Task: estimate the CHGNet 0.3.0 (machine-learned potential) result for WMoO6 (P4cc) (remark: doubtful; without LO-TO splitting).
Answer: top optical phonon 1001 cm⁻¹

Q: What does DFT-r2SCAN give for Ge3Si (P-4m2) (remark: without LO-TO splitting)?
A: The top optical phonon is 403 cm⁻¹.